Compound & Space group & Theory & Cell volume per atom [Å3/atom] \\
\hline
Sr₂CoO₃ & Immm & BEEF-vdW & 15 \\
Nb₃CN₂ & Amm2 & PBEsol & 11 \\